Simulation summary

According to MACE-MPA-0 (machine-learned potential), LaPtInO6 (P312, trigonal) has a Hill shear modulus of 31.88 GPa, a polycrystalline Young's modulus (Hill) of 86.67 GPa, an elastic stiffness coefficient c11 of 171.7 GPa, an elastic stiffness coefficient c12 of 110.1 GPa, an elastic stiffness coefficient c13 of 76.80 GPa and an elastic stiffness coefficient c33 of 106.1 GPa.
According to mBEEF, NiRu (Pm-3m, cubic) (on the lattice of NiCu) has a magnetic moment of 0.00 μB/atom.
According to HSE06, PuRhIn (P-62m) (remark: not the ground state) has an atomic volume of 21.9 Å^3/atom.
At the SCAN level, PtNi3Si2 (P-6m2, hexagonal) shows a density of states within about 0.2 eV of the Fermi energy of 0.522 states/eV per atom.
At the BEEF-vdW level, Zn5Se4Te (R3m) (remark: doubtful: it includes the strain energy of another functional's geometry) shows an E_form of -0.64 eV/atom.
At the rev-vdW-DF2 level, Mg2Al2S2Se3 (P-3m1, trigonal) shows an E_form of -1.22 eV/atom.
At the RPA@r2SCAN level, Ba2H3Br (P-3m1, trigonal) shows an E_form of -1.17 eV/atom.
According to rev-vdW-DF2, HSbS2 (C2/m, monoclinic) has an E_form of -0.28 eV/atom.
According to EAM (force field), PtCu (C2) (-3.6% biaxial strain in the (100) plane, other dimensions held) has an energy relative to the unstrained structure of 48.64 meV atom⁻¹ and an average in-plane normal stress (+ tensile, − compressive) of -18.44 GPa.
According to HSE06, TlNbO4 (P2/c, monoclinic) has a computed lowest direct bandgap of 3.790 eV.
At the PET-OMat-S (machine-learned potential) level, RuPt6Ni (P4/mmm) shows an E_form of -0.01 eV/atom.
At the r²SCAN level, V3PdCu (I4mm, tetragonal) (+1.5% biaxial strain in the (001) plane) shows a lattice parameter along the a axis of 3.067 Å, a unit cell dimension c of 14.24 Å, a ρ of 8.004 g/cm3, a mean NN distance of 2.581 Å, a shortest V–neighbor distance in the first coordination shell of 2.559 Å and a distance from V to its farthest first-shell neighbor of 3.067 Å.